Simulation summary

- (010)-oriented NaCoF4 surface (space group Cmmm), 7.1 Å thin film: DFT (PBEsol) net magnetic moment 0.67 μB per atom
- HfZrO4 (space group P21): PET-OMAD-S (machine-learned potential) volume 11.1 Å³ per atom
- Ga2Al2Sb3As (space group Pm): DFT (PBE) density 4.645 g/cm³, mean distance to the nearest neighbour 2.592 Å, lattice constant a 7.459 Å, lattice constant b 4.312 Å, lattice constant c 7.463 Å, β of the conventional cell 109.3 °
- Sc2InGaO6 (space group R3): DFT (PBEsol) shear modulus (Hill average) 74.16 GPa, Young's modulus (Hill average) 196.4 GPa, elastic constant C11 310.2 GPa, elastic constant C12 162.2 GPa, elastic constant C13 123.1 GPa, elastic constant C33 254.3 GPa
- YC2 (space group Immm), point defect Ca_Y, 1-in-8 doping, with +1% equibiaxial strain parallel to (100): DFT (PBE) density of states within about 0.4 eV of the Fermi level 0.258 states/eV per atom
- (0001)-oriented hexagonal GeO2 surface, 11.3 Å thin film: r2SCAN meta-GGA ionization potential 8.61 eV
- (001)-oriented Fe2CoO3 surface (space group I4/mmm), 12.6 Å thin film: DFT (PBE) density of states within about 0.2 eV of the Fermi level 0.577 states/eV per atom, spin polarisation near the Fermi level -98.95 %, largest spin moment on one atom 3.677 μB
- Hf2ZrS6 (space group C2/m): PBE+D3(BJ) calculated smallest direct gap 0.989 eV